Computed values

r²SCAN predicts that AgCdInSe₄Si (space group I-4, tetragonal) (remark: without LO-TO splitting) has a highest zone-center phonon of 217 cm⁻¹.
MACE-MPA-0 (machine-learned potential) predicts that FeMnNi₄ (space group Pmmm, orthorhombic) (remark: without LO-TO splitting) has a highest zone-center phonon of 235 cm⁻¹.
MACE-MPA-0 (machine-learned potential) predicts that AgFe₈ (space group I4/mmm, tetragonal) (remark: without LO-TO splitting) has a highest zone-center phonon of 248 cm⁻¹.
SevenNet-0 (machine-learned potential) gives Ag₇Pb (space group Fm-3m, cubic) (remark: without LO-TO splitting) a highest zone-center phonon of 145 cm⁻¹.
LDA gives WMoTe4 (space group Amm2) (remark: without LO-TO splitting) a highest zone-center phonon of 283 cm⁻¹.
PET-MAD-S 1.6 (machine-learned potential) predicts that Cl₆RaSi (space group R-3, rhombohedral) (remark: without LO-TO splitting) has a highest zone-center phonon of 370 cm⁻¹.
PBEsol predicts that Ga₂SeTe₂ (space group Imm2, orthorhombic) (remark: without LO-TO splitting) has a highest zone-center phonon of 260 cm⁻¹.
MACE-MPA-0 (machine-learned potential) gives Al₆O (space group R-3m, rhombohedral) (in the Ga₆O lattice) (remark: without LO-TO splitting) a highest zone-center phonon of 620 cm⁻¹.
r²SCAN+D3(BJ) predicts that C₄₆H₄₄N₆S₂ (space group P-1, triclinic) (remark: without LO-TO splitting) has a highest zone-center phonon of 3255 cm⁻¹.
PET-OMat-S (machine-learned potential) gives Co₂PdSn₄ (space group R-3m, rhombohedral) (remark: without LO-TO splitting) a highest zone-center phonon of 202 cm⁻¹.
PET-OMAD-S (machine-learned potential) gives Al₄Mo₃W₂ (space group P-3m1, trigonal) (remark: without LO-TO splitting) a highest zone-center phonon of 358 cm⁻¹.
r²SCAN+D3(BJ) predicts that C₄H₅BrN₂O (space group P-1, triclinic) (remark: without LO-TO splitting) has a highest zone-center phonon of 3620 cm⁻¹.